crystal; space group; case; functional; remark; result; measured
hexagonal HfZr; P-6m2; Na dopant on a Zr site, substitution level 1/18; DFT (PBE); -; density of states within about 0.4 eV of the Fermi level 0.999 states/eV per atom; -
MnPtSb; P42/mmc; Cu substituting for Mn, 25% Cu; r²SCAN+rVV10; -; "density of states within about 0.4 eV of the Fermi level 0.383 states/eV per atom; spin polarisation near the Fermi level -6.17 %; net spin moment of the cell 13.74 μB; largest spin moment on one atom 4.217 μB"; -
TaSiC2; P3m1; In substituting for Si (site 1 of 2), 1 in 8; r²SCAN+D3(BJ)-ATM; -; density of states within about 0.4 eV of the Fermi level 0.169 states/eV per atom; -
cubic Ni7Au; Fm-3m; -; DFT (PBEsol); -; "density of states within about 0.4 eV of the Fermi level 1.533 states/eV per atom; spin polarisation near the Fermi level -61.32 %; largest spin moment on one atom 0.694 μB"; -
cubic Be4NiSi; F-43m; -; WC; doubtful; density of states within about 0.4 eV of the Fermi level 0.234 states/eV per atom; -
La; I4/mmm; Zr substituting for La, 1 in 36; WC; -; density of states within about 0.4 eV of the Fermi level 1.592 states/eV per atom; -
tetragonal Na5NiSO2; P4/mmm; neutral interstitial N atom, 36 atoms per supercell; vdW-DF-C09; doubtful; "density of states within about 0.4 eV of the Fermi level 0.296 states/eV per atom; spin polarisation near the Fermi level -67.50 %"; -
NiAs-type CrTe; P63/mmc; -; SCAN; -; "density of states within about 0.4 eV of the Fermi level 0.372 states/eV per atom; spin polarisation near the Fermi level 96.62 %; largest spin moment on one atom 3.980 μB"; ordered moment = 2.45 μB (NiAs type, for Cr)
CuAl2-type Ta2Ni; I4/mcm; -; AM05; -; density of states within about 0.4 eV of the Fermi level 0.920 states/eV per atom; -
tetragonal Cu2As; P4/nmm; -; DFT (PBEsol); -; density of states within about 0.4 eV of the Fermi level 0.302 states/eV per atom; -
monoclinic Ge2Si4C; Cm; -; DFT (r2SCAN); -; density of states within about 0.4 eV of the Fermi level 0.045 states/eV per atom; -
tetragonal LaAc; P4/mmm; -; PBEsol+SOC; -; density of states within about 0.4 eV of the Fermi level 1.714 states/eV per atom; -
TaNb4N5; P-6m2; S substituting for N (site 1 of 3), 1 in 20; DFT (r2SCAN); -; density of states within about 0.4 eV of the Fermi level 0.086 states/eV per atom; -
Pt4S2Se5Te; Cm; -; PBE+D3(BJ); -; density of states within about 0.4 eV of the Fermi level 0.249 states/eV per atom; -
tetragonal PtCuAl4; P4/mmm; neutral Pt-on-Cu antisite, 24 atoms per supercell; DFT (PBEsol); -; density of states within about 0.4 eV of the Fermi level 0.360 states/eV per atom; -
FeAsTe3; -; 2D form; RPBE; doubtful; "density of states within about 0.4 eV of the Fermi level 0.662 states/eV per atom; spin polarisation near the Fermi level -55.58 %"; -